[LDA] tetragonal Ba2ZrTiO6 (P4mm), on the lattice of Pb2ZrTiO6 (remark: without LO-TO splitting): ω_max(Γ) = 722 cm-1
[PBEsol] rhombohedral InGaPAs (R3m), -0.5% biaxial strain in the (0001) plane (remark: without LO-TO splitting): ω_max(Γ) = 317 cm-1
[PET-OMat-S (machine-learned potential)] CoCu (P63/mmc) (remark: without LO-TO splitting): ω_max(Γ) = 267 cm-1
[rVV10] monoclinic SnPtS2Se2 (C2/m) (remark: without LO-TO splitting): ω_max(Γ) = 297 cm-1